Within DFT (PBEsol), Sb substituting for Ta (site 1 of 3) in Ta2S3 (P6322) (1 in 24) is found to have a substitution energy E_sub of 4.14 eV.

A B-on-Ge substitution in ordered BeGeP₀.₅As₁.₅ (C2) (on 1 of 8 sublattice sites) was studied in DFT (PBEsol) (remark: doubtful), where its substitution energy E_sub equals 0.87 eV.

A Zn-on-In substitution in intermetallic Au₃Ag₇In₂ (P2/m) (on 1 of 4 sublattice sites) was studied in r2SCAN meta-GGA, where its substitution energy E_sub equals 0.29 eV.

A Hg-on-Al substitution in aluminum antimonide (AlSb) (on 1 of 27 sublattice sites) was studied in DFT-LDA (remark: doubtful: it includes the strain energy of another functional's geometry), where its substitution energy E_sub equals 0.96 eV.

A Cu-on-Cd substitution (site 2 of 2) in beryllium cadmium zinc sulfide (Be₂Cd₂Zn₃S₇) (Cm) (on 1 of 6 sublattice sites) was studied in r²SCAN+rVV10, where its substitution energy E_sub equals 1.45 eV.

Pb substituting for In in AuAg2In (P4/mmm) (1 in 8) was studied in DFT-LDA (remark: doubtful: it includes the strain energy of another functional's geometry), where its substitution energy E_sub equals 0.84 eV.

Pb substituting for Pt (8-fold site) in Pt2Te (C2/m) (1 in 24) was studied in HSE06 hybrid DFT (remark: doubtful), where its substitution energy E_sub equals 0.85 eV.

A Rh-on-vanadium substitution in B2 VRu (Pm3̄m) (on 1 of 16 sublattice sites) was studied in HSE06 hybrid DFT, where its substitution energy E_sub equals -1.65 eV.

Within r2SCAN meta-GGA, a Fe-on-Pt substitution (3-fold site) in Pt₂Pd₄GeSi₂ (P1) (on 1 of 6 sublattice sites) is found to have a substitution energy E_sub of 1.10 eV.

Within DFT (PBEsol), Zr substituting for Hf in ScHf2Co4Si4 (C2/m) (1 in 6) is found to have a substitution energy E_sub of -0.02 eV.

Cd substituting for Ag in RhAgTe4 (P2/m) (1 in 4) was studied in DFT-LDA (remark: doubtful: it includes the strain energy of another functional's geometry), where its substitution energy E_sub equals -0.34 eV.

Within r2SCAN meta-GGA, a Ga-on-In substitution (next to 4 P) in ordered In₀.₈Al₀.₂P₀.₆Sb₀.₄ (I4̄m2) (on 1 of 12 sublattice sites) is found to have a substitution energy E_sub of -0.02 eV.